Simulation summary

| formula | method | remark | BDE(0 K) [eV] |
|---|---|---|---|
| H atom loss from gaseous Ge2H6 to form GeH2(GeH3) | ωB97M-V//ωB97X-D3(BJ) | not checked against measurements | 3.46 |